Calculated properties

| Formula | Space group | System | Functional | Theoretical band gap Eg [eV] |
|---|---|---|---|---|
| Co1 Fe2 Ge1 | F4̄3m | -1% uniaxial strain along [001] | PBEsol+DMFT | 0.00 |
| ordered CdS₀.₂Se₀.₂Te₀.₆ | Cm | +3% biaxial strain in the (001) plane | HSE | 1.27 |